Crystal & Space group & Theory & Result \\
\hline
Co2CuGe3 & P21 & r2SCAN & magnetic moment 0.01 μ_B/atom \\
orthorhombic strontium yttrium nickel oxide SrY₂NiO₅ & Pnma, orthorhombic & r2SCAN+U & volume 13.2 Å³ per atom \\